Calculated properties

With r2SCAN+rVV10, we obtain for SiMe2(NMe2)2 adsorbed on TiN(111), with a full layer of O in the places of the next N (associative (non-dissociative) adsorption at 1.08 nm⁻²) (remark: an idealized termination; a bond of the surface opens) a q_ads (Bader, net) of 0.22 e and a change in work function on adsorption (ΔΦ) of -3.27 eV. With r2SCAN+rVV10, we obtain for the SiF₄/cubic TaN(100) adsorption system (bare surface, distorted) (associative (non-dissociative) adsorption at 0.65 nm⁻²) (remark: partly dissociated, with a bond stretched by over 18%; the thin slab distorts; the surface is metastable, as it has a lower form) a q_ads (Bader, net) of -1.11 e and a change in work function on adsorption (ΔΦ) of 0.75 eV. With rev-vdW-DF2, we obtain for CF₂C(O)CHC(CF₃)(O)O adsorbed on the Cu (111) facet a total net Bader charge summed over the adsorbate atoms of -1.92 e, a work function change upon adsorption at one adsorbate per 1.41 nm² of 0.75 eV and an upper end of the adsorbate's harmonic vibrational spectrum of 3068 cm-1. Calculations on Ir(CH3C(CH2)CH3)(CO)3 adsorbed on Al/Ir-terminated IrAl(110) with rev-vdW-DF2 yield a total net Bader charge summed over the adsorbate atoms of -1.05 e, a work function change upon adsorption at one adsorbate per 1.79 nm² of -0.19 eV and an upper end of the adsorbate's harmonic vibrational spectrum of 3116 cm-1. With rev-vdW-DF2, we obtain for CH3CCHC adsorbed on Si-terminated HfSi(210) (axes b < c < a) a total net Bader charge summed over the adsorbate atoms of -2.32 e, a work function change upon adsorption at one adsorbate per 1.07 nm² of -0.36 eV and an upper end of the adsorbate's harmonic vibrational spectrum of 3000 cm-1. With r2SCAN+rVV10, we obtain for NH₂ on the unhydroxylated, clean rutile SnO₂(110) slab (associative (non-dissociative) adsorption at 0.78 nm⁻²) a q_ads (Bader, net) of 0.10 e, an E_vac(after adsorption) − E_vac(before adsorption) of -0.65 eV and a magnitude of the net Hirshfeld spin moment on the adsorbate of 0.91 μB. With r2SCAN+rVV10, we obtain for SiCl4 adsorbed on GaAs(110), with one OH on each top Ga and one H on each top As (coverage 0.74 per nm², intact) (remark: the surface is metastable, as it has a lower form; at best metastable, as a reacted form is lower in r2SCAN+rVV10) a q_ads (Bader, net) of 0.01 e and an E_vac(after adsorption) − E_vac(before adsorption) of 0.55 eV. With rev-vdW-DF2, we obtain for CH3C(O)2CHC(CH)O adsorbed on Ru(10-15) a total net Bader charge summed over the adsorbate atoms of -1.77 e, a work function change upon adsorption at one adsorbate per 1.35 nm² of -0.07 eV and an upper end of the adsorbate's harmonic vibrational spectrum of 3039 cm-1.